Crystal	Space group	Case	Theory	WF [eV]
NiPt2Ta	Pmmn	(100) surface, d_slab = 6.6 Å	r2SCAN+rVV10	5.07